Calculated properties

Task: estimate the r²SCAN result for an In atom (bonded to 6 O; 3.92 Å from the defect) at an O vacancy holding one H (charge +1; as H on metal; the missing O was bonded to 3 In and 1 Ga; nearest metals In at 2.0 Å, In at 2.1 Å, Ga at 2.1 Å, In at 2.7 Å and Ga at 3.7 Å) in amorphous indium gallium oxide with an atomic In:Ga ratio of 3:1 (remark: not checked against measurements; a learned potential made the glass; without the cell's charged background, about 0.2 eV higher per unit of positive charge; with the core hole its sign may differ).
Answer: In 1s XPS binding energy shift (initial-state approximation) referenced to the mean of all In sites in the defect-free film 0.39 eV and In 1s binding energy shift without final-state effects, relative to the same atom in the absence of the defect 0.00 eV

Task: estimate the r²SCAN result for an In atom (bonded to 6 O; 2.96 Å from the defect) at an O vacancy holding one H (charge -1; as H on metal; the missing O was bonded to 1 In, 1 Ga and 1 Zn; nearest metals Zn at 1.5 Å, Ga at 1.8 Å, In at 2.0 Å, Ga at 2.7 Å and Zn at 3.5 Å) in amorphous In-Ga-Zn oxide (In:Ga:Zn = 2:1:1) (remark: not checked against measurements; a learned potential made the glass; the structure isn't a minimum in HSE06; it may ionize in a larger cell; metals trap two of the electrons, and in HSE06 such forms are almost never as stable as charge +1; without the cell's charged background, about 0.2 eV higher per unit of positive charge; with the core hole its sign may differ).
Answer: In 1s XPS binding energy shift (initial-state approximation) referenced to the mean of all In sites in the defect-free film -0.70 eV and In 1s binding energy shift without final-state effects, relative to the same atom in the absence of the defect -0.10 eV

Q: What does r²SCAN give for an In atom (bonded to 6 O; to 5 O without the defect; 2.81 Å from the defect) at an O vacancy holding two H (charge +2; as one H on metal and a hydroxyl; the missing O was bonded to 2 In and 1 Zn; nearest metals In at 1.8 Å, Zn at 2.5 Å, Zn at 2.7 Å, In at 2.8 Å and Zn at 3.2 Å) in amorphous oxide with a metal composition of In:Ga:Zn = 2:1:2 (remark: not checked against measurements; a learned potential made the glass; the structure isn't a minimum in HSE06; includes a lasting rearrangement of the glass; without the cell's charged background, about 0.2 eV higher per unit of positive charge; with the core hole its sign may differ)?
A: The In 1s XPS binding energy shift (initial-state approximation) referenced to the mean of all In sites in the defect-free film is 0.32 eV and the In 1s binding energy shift without final-state effects, relative to the same atom in the absence of the defect is 0.01 eV.

Q: What does r²SCAN give for an In atom (bonded to 6 O; 3.76 Å from the defect) (the higher in shift of 2 such) at an O vacancy holding two H (charge 0; as two H on metals; the missing O was bonded to 4 In; nearest metals In at 2.1 Å, In at 2.2 Å, In at 2.4 Å, In at 2.6 Å and In at 3.8 Å) in amorphous In-Ga-Zn oxide (In:Ga:Zn = 3:1:1) (remark: not checked against measurements; a learned potential made the glass; the structure isn't a minimum in HSE06; with the core hole its sign may differ)?
A: The In 1s XPS binding energy shift (initial-state approximation) referenced to the mean of all In sites in the defect-free film is 0.21 eV and the In 1s binding energy shift without final-state effects, relative to the same atom in the absence of the defect is 0.16 eV.

Task: estimate the r²SCAN result for an In atom (bonded to 5 O; to 6 O without the defect; 2.52 Å from the defect) at an O vacancy (charge +2; the missing O was bonded to 2 In and 1 Ga; nearest metals Ga at 2.0 Å, In at 2.0 Å, In at 2.5 Å, In at 3.4 Å and In at 3.4 Å) in amorphous indium gallium oxide with an atomic In:Ga ratio of 2:1 (remark: not checked against measurements; a learned potential made the glass; without the cell's charged background, about 0.2 eV higher per unit of positive charge; with the core hole its sign may differ).
Answer: In 1s XPS binding energy shift (initial-state approximation) referenced to the mean of all In sites in the defect-free film 0.22 eV and In 1s binding energy shift without final-state effects, relative to the same atom in the absence of the defect 0.40 eV

Q: What does r²SCAN give for an In atom (bonded to 6 O; 3.81 Å from the defect) at an O vacancy holding two H (charge 0; as two H on metals; the missing O was bonded to 2 In and 2 Zn; nearest metals In at 2.1 Å, Zn at 2.2 Å, Zn at 2.4 Å, In at 2.8 Å and Zn at 3.0 Å) in amorphous In-Zn oxide (In:Zn = 1:2) (remark: not checked against measurements; a learned potential made the glass; includes a lasting rearrangement of the glass; with the core hole its sign may differ)?
A: The In 1s XPS binding energy shift (initial-state approximation) referenced to the mean of all In sites in the defect-free film is -0.17 eV and the In 1s binding energy shift without final-state effects, relative to the same atom in the absence of the defect is -0.21 eV.

Q: What does r²SCAN give for an In atom (bonded to 5 O and 1 H; to 6 O without the defect; 1.90 Å from the defect) at interstitial H (charge -1; as H on metal; nearest metals Zn at 1.7 Å, In at 1.9 Å, In at 2.3 Å, In at 3.1 Å and In at 3.4 Å) in amorphous indium zinc oxide with an atomic In:Zn ratio of 5:1 (remark: not checked against measurements; a learned potential made the glass; usually not the lowest form at this charge; without the cell's charged background, about 0.2 eV higher per unit of positive charge; with the core hole its sign may differ)?
A: The In 1s XPS binding energy shift (initial-state approximation) referenced to the mean of all In sites in the defect-free film is -0.01 eV and the In 1s binding energy shift without final-state effects, relative to the same atom in the absence of the defect is -0.19 eV.

Task: estimate the r²SCAN result for an In atom (with a share of the trapped electrons; neighbours O at 2.14, 2.15 and 2.20 Å; nearest metal Ga at 2.77 Å; 1.7 Å from the defect) at an O vacancy holding one H (charge -1; as H on metal; the missing O was bonded to 2 In and 1 Ga; nearest metals Ga at 1.6 Å, In at 1.7 Å, In at 2.4 Å, Zn at 3.3 Å and Zn at 3.7 Å) in amorphous In-Ga-Zn oxide (In:Ga:Zn = 5:1:6) (remark: not checked against measurements; a learned potential made the glass; it may ionize in a larger cell; metals trap two of the electrons, and in HSE06 such forms are almost never as stable as charge +1; without the cell's charged background, about 0.2 eV higher per unit of positive charge; with the core hole its sign may differ).
Answer: In 1s XPS binding energy shift (initial-state approximation) referenced to the mean of all In sites in the defect-free film 0.25 eV and In 1s binding energy shift without final-state effects, relative to the same atom in the absence of the defect -0.09 eV

Task: estimate the r²SCAN result for an In atom (bonded to 5 O; 3.94 Å from the defect) at interstitial H (charge +1; as a hydroxyl; nearest metals Ga at 2.6 Å, Ga at 2.6 Å, In at 2.7 Å, Zn at 2.8 Å and Ga at 2.8 Å) in amorphous In-Ga-Zn oxide (In:Ga:Zn = 2:3:1) (remark: not checked against measurements; a learned potential made the glass; includes a lasting rearrangement of the glass; without the cell's charged background, about 0.2 eV higher per unit of positive charge; with the core hole its sign may differ).
Answer: In 1s XPS binding energy shift (initial-state approximation) referenced to the mean of all In sites in the defect-free film 0.06 eV and In 1s binding energy shift without final-state effects, relative to the same atom in the absence of the defect 0.06 eV

Q: What does r²SCAN give for an In atom (bonded to 5 O; 3.97 Å from the defect) at an O vacancy holding two H (charge 0; as two H on metals; the missing O was bonded to 4 In; nearest metals In at 2.1 Å, In at 2.2 Å, In at 2.5 Å, In at 2.5 Å and Ga at 3.6 Å) in amorphous oxide with a metal composition of In:Ga:Zn = 3:1:2 (remark: not checked against measurements; a learned potential made the glass; with the core hole its sign may differ)?
A: The In 1s XPS binding energy shift (initial-state approximation) referenced to the mean of all In sites in the defect-free film is 0.53 eV and the In 1s binding energy shift without final-state effects, relative to the same atom in the absence of the defect is 0.13 eV.

Task: estimate the r²SCAN result for an In atom (bonded to 4 O and 1 H; to 6 O without the defect; 1.87 Å from the defect) at interstitial H (charge -1; as H on metal; nearest metals Zn at 1.8 Å, In at 1.9 Å, Ga at 2.6 Å, Ga at 3.0 Å and In at 3.0 Å) in amorphous oxide with a metal composition of In:Ga:Zn = 3:2:1 (remark: not checked against measurements; a learned potential made the glass; usually not the lowest form at this charge; without the cell's charged background, about 0.2 eV higher per unit of positive charge; with the core hole its sign may differ).
Answer: In 1s XPS binding energy shift (initial-state approximation) referenced to the mean of all In sites in the defect-free film 0.06 eV and In 1s binding energy shift without final-state effects, relative to the same atom in the absence of the defect -0.22 eV

Task: estimate the r²SCAN result for an In atom (bonded to 5 O and 1 H; to 6 O without the defect; 1.94 Å from the defect) at an O vacancy holding one H (charge -1; as H on metal; the missing O was bonded to 1 In, 1 Ga and 2 Zn; nearest metals Zn at 1.6 Å, Zn at 1.8 Å, Ga at 2.2 Å, In at 2.3 Å and Zn at 2.6 Å) in amorphous oxide with a metal composition of In:Ga:Zn = 1:3:6 (remark: not checked against measurements; a learned potential made the glass; it may ionize in a larger cell; metals trap two of the electrons, and in HSE06 such forms are almost never as stable as charge +1; without the cell's charged background, about 0.2 eV higher per unit of positive charge; with the core hole its sign may differ).
Answer: In 1s XPS binding energy shift (initial-state approximation) referenced to the mean of all In sites in the defect-free film 0.02 eV and In 1s binding energy shift without final-state effects, relative to the same atom in the absence of the defect -0.16 eV

Task: estimate the r²SCAN result for an In atom (with a share of the trapped electrons; neighbours O at 2.10, 2.17, 2.25 and 2.38 Å; nearest metal In at 2.81 Å; 2.42 Å from the defect) at an O vacancy holding one H (charge -1; as H on metal; the missing O was bonded to 1 In, 1 Ga and 2 Zn; nearest metals Ga at 1.9 Å, Zn at 2.1 Å, In at 2.4 Å, Zn at 2.6 Å and In at 3.3 Å) in amorphous In-Ga-Zn oxide (In:Ga:Zn = 1:1:4) (remark: not checked against measurements; a learned potential made the glass; it may ionize in a larger cell; metals trap two of the electrons, and in HSE06 such forms are almost never as stable as charge +1; without the cell's charged background, about 0.2 eV higher per unit of positive charge; with the core hole its sign may differ).
Answer: In 1s XPS binding energy shift (initial-state approximation) referenced to the mean of all In sites in the defect-free film 0.04 eV and In 1s binding energy shift without final-state effects, relative to the same atom in the absence of the defect -0.24 eV

Task: estimate the r²SCAN result for an In atom (bonded to 6 O; 3.39 Å from the defect) at an O vacancy with one H 3.5 Å away (charge -1; as H on metal; the missing O was bonded to 1 In and 2 Ga; the metals nearest to the vacant site are In at 1.5 Å, Ga at 1.7 Å, In at 2.6 Å, Ga at 2.9 Å and Ga at 3.2 Å) in amorphous oxide with a metal composition of In:Ga:Zn = 1:2:1 (remark: not checked against measurements; a learned potential made the glass; metals trap two of the electrons, and in HSE06 such forms are almost never as stable as charge +1; without the cell's charged background, about 0.2 eV higher per unit of positive charge; with the core hole its sign may differ).
Answer: In 1s XPS binding energy shift (initial-state approximation) referenced to the mean of all In sites in the defect-free film -0.53 eV and In 1s binding energy shift without final-state effects, relative to the same atom in the absence of the defect -0.29 eV

Q: What does r²SCAN give for an In atom (bonded to 6 O; 3.84 Å from the defect) at interstitial H (charge +1; as a hydroxyl; nearest metals Zn at 2.4 Å, Zn at 2.4 Å, Zn at 2.5 Å, Zn at 2.6 Å and Zn at 2.7 Å) in amorphous indium zinc oxide with an atomic In:Zn ratio of 1:5 (remark: not checked against measurements; a learned potential made the glass; includes a lasting rearrangement of the glass; without the cell's charged background, about 0.2 eV higher per unit of positive charge; with the core hole its sign may differ)?
A: The In 1s XPS binding energy shift (initial-state approximation) referenced to the mean of all In sites in the defect-free film is -0.50 eV and the In 1s binding energy shift without final-state effects, relative to the same atom in the absence of the defect is 0.04 eV.

Task: estimate the r²SCAN result for an In atom (bonded to 6 O; 3.71 Å from the defect) at an O vacancy (charge 0; the missing O was bonded to 2 In and 2 Zn; nearest metals In at 1.7 Å, In at 2.0 Å, Zn at 2.1 Å, Zn at 2.5 Å and In at 3.6 Å) in amorphous In-Zn oxide (In:Zn = 1:1) (remark: not checked against measurements; a learned potential made the glass; with the core hole its sign may differ).
Answer: In 1s XPS binding energy shift (initial-state approximation) referenced to the mean of all In sites in the defect-free film 0.51 eV and In 1s binding energy shift without final-state effects, relative to the same atom in the absence of the defect 0.02 eV

Task: estimate the r²SCAN result for an In atom (with a share of the trapped electrons; neighbours O at 2.14, 2.18, 2.25 and 2.31 Å; nearest metal Ga at 2.71 Å; 1.82 Å from the defect) at an O vacancy (charge 0; the missing O was bonded to 1 In and 2 Ga; nearest metals Ga at 1.7 Å, In at 1.8 Å, Ga at 2.4 Å, Ga at 3.4 Å and Ga at 3.4 Å) in amorphous indium gallium oxide with an atomic In:Ga ratio of 1:2 (remark: not checked against measurements; a learned potential made the glass; it may ionize in a larger cell; with the core hole its sign may differ).
Answer: In 1s XPS binding energy shift (initial-state approximation) referenced to the mean of all In sites in the defect-free film -0.35 eV and In 1s binding energy shift without final-state effects, relative to the same atom in the absence of the defect -0.04 eV

Q: What does r²SCAN give for an In atom (bonded to 6 O; to 5 O without the defect; 3.92 Å from the defect) at an O vacancy holding one H (charge +1; as H on metal; the missing O was bonded to 4 In; nearest metals In at 2.1 Å, In at 2.2 Å, In at 2.3 Å, In at 2.8 Å and In at 3.8 Å) in amorphous oxide with a metal composition of In:Ga:Zn = 4:1:1 (remark: not checked against measurements; a learned potential made the glass; without the cell's charged background, about 0.2 eV higher per unit of positive charge; with the core hole its sign may differ)?
A: The In 1s XPS binding energy shift (initial-state approximation) referenced to the mean of all In sites in the defect-free film is 0.14 eV and the In 1s binding energy shift without final-state effects, relative to the same atom in the absence of the defect is 0.04 eV.

Q: What does r²SCAN give for an In atom (with a share of the trapped electrons; neighbours O at 2.07, 2.14 and 2.22 Å; nearest metal Zn at 2.58 Å; 1.84 Å from the defect) at an O vacancy (charge 0; the missing O was bonded to 3 In and 1 Zn; nearest metals Zn at 1.8 Å, In at 1.8 Å, In at 2.5 Å, In at 2.7 Å and Zn at 3.8 Å) in amorphous In-Zn oxide (In:Zn = 2:1) (remark: not checked against measurements; a learned potential made the glass; with the core hole its sign may differ)?
A: The In 1s XPS binding energy shift (initial-state approximation) referenced to the mean of all In sites in the defect-free film is -0.01 eV and the In 1s binding energy shift without final-state effects, relative to the same atom in the absence of the defect is 0.09 eV.

Task: estimate the r²SCAN result for an In atom (bonded to 4 O; 3.79 Å from the defect) at interstitial H (charge +1; as a hydroxyl; nearest metals In at 2.4 Å, In at 2.6 Å, In at 2.7 Å, In at 2.8 Å and In at 3.1 Å) in amorphous oxide with a metal composition of In:Ga:Zn = 10:1:1 (remark: not checked against measurements; a learned potential made the glass; without the cell's charged background, about 0.2 eV higher per unit of positive charge; with the core hole its sign may differ).
Answer: In 1s XPS binding energy shift (initial-state approximation) referenced to the mean of all In sites in the defect-free film 0.50 eV and In 1s binding energy shift without final-state effects, relative to the same atom in the absence of the defect 0.08 eV

Task: estimate the r²SCAN result for an In atom (bonded to 6 O; to 5 O without the defect; 2.53 Å from the defect) at interstitial H (charge -1; as a hydroxyl; nearest metals In at 2.5 Å, In at 2.5 Å, In at 2.6 Å, In at 2.8 Å and Ga at 3.0 Å) in amorphous indium gallium oxide with an atomic In:Ga ratio of 1:1 (remark: not checked against measurements; a learned potential made the glass; metals trap two of the electrons, and in HSE06 such forms are almost never as stable as charge +1; includes a lasting rearrangement of the glass; without the cell's charged background, about 0.2 eV higher per unit of positive charge; with the core hole its sign may differ).
Answer: In 1s XPS binding energy shift (initial-state approximation) referenced to the mean of all In sites in the defect-free film 0.10 eV and In 1s binding energy shift without final-state effects, relative to the same atom in the absence of the defect 0.21 eV